{"formula": "the gas-phase protolysis Si(CH3)3(N(CH3)2) + CH3CH2OH → Si(CH3)2(N(CH3)2)(OCH2CH3) + CH4", "xc": "PW6B95-D3(BJ)//ωB97X-D3(BJ)", "remark": "the same calculation in ωB97M-V missed its lab check on activation energies", "ΔH‡(298 K) relative to separated reactants on the singlet surface [kJ/mol]": 173.0}
{"formula": "abstraction Nb(CH3)3Cl2(g) + OH(g) → Nb(CH2)(CH3)2Cl2(g) + H2O(g)", "xc": "r²SCAN-D4//ωB97X-D3(BJ)", "remark": "the same calculation in ωB97M-V missed its lab check on activation energies", "enthalpic barrier at 298 K from infinitely separated reactants along the doublet reaction path [kJ/mol]": -30.5}